PBE+D3 predicts that phenacite (Be₂SiO₄) has an optical dielectric constant of 2.88. Experiment gives Ba3GeS5 (Pnma) a band gap of 3.0 eV (orthorhombic, single crystal). HSE06+D3 predicts that Ba₃GeS₅ in Pnma has a calculated direct band gap of 3.31 eV.